[r2SCAN+rVV10] gaseous tris(acetylacetonato)iridium (Ir(acac)3), Ir atom (bonded to 6 O), free molecule: Ir-O bond distance = 2.00 angstrom
[r2SCAN+rVV10] (2×2)-O_fcc/Ir(111) at θ_O = 0.25, surface Ir atom (bonded to O and 9 Ir, and to N of the adsorbate; 1.1 Å below the adsorbate-free surface's top heavy atom) beside intact adsorbed aniline, coverage 0.98 × 10¹⁴ cm⁻² (remark: a bond of the surface opens): Ir-O bond distance = 2.09 angstrom, smallest bonded Ir–Ir distance = 2.65 angstrom, length of the longest iridium–iridium bond = 2.92 angstrom, surface–adsorbate Ir–N bond length = 2.14 angstrom